α-cristobalite SiO2(101) slab with single (Q3) silanols at a coverage of 4.9 nm⁻², O atom (in ClHOSb; bonded to H and Sb; accepting an H bond from O, donating an H bond to O) of the adsorbed product of the step O-SbCl2* + H2O → O-SbCl(OH)* + HCl (earlier: SbCl3 binds at O-H and loses Cl as HCl), at a coverage of 0.61/nm² / HSE06 ΔSCF on r²SCAN+rVV10 geometries (remark: its lab check passed, but had no case like this; the product may have lower forms; less sure, as electrons probably drifted into a level that the hole pulls down) / binding energy E_b of the oxygen 1s level with respect to the vacuum level of the surface without adsorbates (calibrated to one measured line) 537.88 eV / O 1s binding energy shift relative to the substrate peak -0.07 eV
amorphous Al2O3 on amorphous In3GaZn2O8, In atom (bonded to 5 O at 2.07 to 2.44 Å; 5.2 Å from the defect's centre; 0.6 Å into the amorphous Al2O3 from the interface) at an O vacancy with added H (charge +3; 0.9 Å into the amorphous In3GaZn2O8 from the interface) in a stack / HSE06 ΔSCF (remark: atoms' shifts narrowly missed their lab check; one small model of the interface; includes a wider rearrangement of the stack; atoms move off their sites; the passivant doesn't stay bonded at the defect) / In 3d CLS vs. the same atom with the defect absent 1.06 eV
metathesis reaction NbI5 + SiH(CH3)3 → NbHI4 + SiI(CH3)3 in the gas phase / r²SCAN-D4//ωB97X-D3(BJ) (remark: not checked against measurements) / H(TS) − H(separated reactants) at 298 K on the singlet (S = 0) surface 41.2 kJ/mol
CCHCH2CHCCHC(ads) on Pt(111) / rev-vdW-DF2 (remark: this method missed its lab check) / E_f (vs. CH4(g), H2(g)) 6.94 eV